Formula	Space group	Case	Method	Minimum optical phonon frequency ω$_{min}$ at the Γ point (imaginary modes negative) [cm-1]	Mean clamped-ion dielectric constant	Orientationally averaged refractive index in the long-wavelength limit
hexagonal RbIn$_{2}$TlSe$_{4}$	#187	-2% isotropic strain within the (10-10) plane	DFT (r2SCAN)	35.32	7.836	2.799